Computed values

According to PBEsol (partly with r2SCAN force constants) + T-matrix and Boltzmann transport, Co on C's site in 4H-SiC (P63mc) (4H polytype, quasi-cubic (k) C site, charge -1, Co relaxed off the site, like an interstitial beside a vacancy, no free-carrier scattering, 1e20 defects/cm³) (remark: the same calculation in r2SCAN missed its lab check on dopants that give free carriers; the defect's scattering is probably a little low; from a small supercell, whose images affect the defect strongly) has a lattice thermal conductivity at 300 K (perpendicular to c) of 133 W/(m K) and a lattice thermal conductivity at 300 K (along c) of 129 W/(m K).